{"formula": "amorphous Y2Si2O7", "case": "one Ne atom, at one cell's bottleneck, in a ring of 3 Y, 1 Si and 4 O atoms, centred 1.74 Å from the nearest atom of the undisturbed glass, closest contact Ne to O 2.27 Å, at the transition state", "xc": "r²SCAN+rVV10", "remark": "a learned potential made the glass; bonds of the glass change", "atoms-in-molecules (AIM) charge on neon [e]": -0.05, "largest atomic displacement u_max (glass atoms only) [angstrom]": 0.58, "energy cost of deforming the glass [eV]": 0.73}
{"formula": "non-crystalline La₂Si₂O₇", "case": "one Ne atom, at one cell's bottleneck, in a ring of 3 La, 1 Si and 4 O atoms, centred 1.3 Å from the nearest atom of the undisturbed glass, closest contact Ne to O 2.42 Å, at the transition state", "xc": "r²SCAN+rVV10", "remark": "a learned potential made the glass; bonds of the glass change", "atoms-in-molecules (AIM) charge on neon [e]": -0.04, "largest atomic displacement u_max (glass atoms only) [angstrom]": 1.25, "energy cost of deforming the glass [eV]": 0.97}
{"formula": "non-crystalline Al₂SiO₅", "case": "one Ne atom, at one cell's bottleneck, in a ring of 4 Al, 2 Si and 6 O atoms, centred 1.43 Å from the nearest atom of the undisturbed glass, closest contact Ne to O 2.23 Å, at the transition state", "xc": "r²SCAN+rVV10", "remark": "a learned potential made the glass", "atoms-in-molecules (AIM) charge on neon [e]": -0.06, "largest atomic displacement u_max (glass atoms only) [angstrom]": 0.88, "energy cost of deforming the glass [eV]": 1.07}